First-principles data

Calculations on triclinic Mg$_{2}$FeWO$_{6}$ (magnesium iron tungsten oxide) [P1, triclinic] with r2SCAN+U yield an electron m* at 16° relative to [110] of 2.1 m0, an electron effective mass at 16° from the b axis of 4.1 m0 and an electron effective mass at 8° from the normal to the ab plane of 8.8 m0.